Ba₃P₂S₈ [R3̄m] was studied in r²SCAN, where its mean electron effective mass equals 0.42 m_e.
Within r2SCAN-L, ScInGaAl3P6 [P3] is found to have a mean electron effective mass of 0.58 m_e.
Within r²SCAN, Mg₂CdZn₃S₆ [P3m1] is found to have a mean electron effective mass of 0.26 m_e.
Within TASK, CaZn4S5 [I-4m2] is found to have a mean electron effective mass of 0.30 m_e.